First-principles data

an O vacancy near the interface of HfO2/SiO2 on Si0.75Ge0.25(001) strained to Si, 0.3 Å into the Si0.75Ge0.25 from interface 1, the upper (001) face of Si0.75Ge0.25 against SiO2, total charge 0, reaction: Si-Si + NH3 → Si-NH2 + H-Si by HSE06 (remark: one path at one site in one model; not checked against measurements) => EIS relative to neutral site + NH₃(g) -1.68 eV, ETS relative to neutral site + NH₃(g) 2.14 eV, FS energy referenced to the separated reactants, neutral site and gas-phase NH₃ 0.78 eV
regular Si-O bond near the boundary between an amorphous SiO₂ layer and its amorphous InGaZnO₄ underlayer (model 2), 2.1 Å into the amorphous SiO2 from interface 1, total charge 0, reaction: Si-O + NH3 → Si-NH2 + H-O by HISS (remark: one path at one site in one model; may include a change elsewhere in the stack; not checked against measurements) => EIS relative to neutral site + NH₃(g) 0.15 eV, ETS relative to neutral site + NH₃(g) 2.12 eV, FS energy referenced to the separated reactants, neutral site and gas-phase NH₃ 0.83 eV